Simulation summary

Compound & Case & Functional & Carbon-13 contact hyperfine coupling [MHz] & Dipolar part of the ¹³C hyperfine interaction, (A∥ − A$_{iso}$)/2 [MHz] & Spin-up minus spin-down electron count in the atom's Voronoi cell [electrons] & Local s-channel spin population (PAW-sphere projection) [electrons] \\
\hline
4H-SiC & $\mathrm{Cl_{C}}$–$\mathrm{F_{i}}$ center, 4H polytype, charge +1, spin 1/2, on the hexagonal site of C, about C1 symmetry, nucleus: C with 4 Si at 1.84 to 1.91 Å, 1.84 Å from the atom with the most spin & HSE06 & 25.3 & 1.24 & 0.025 & 0.003 \\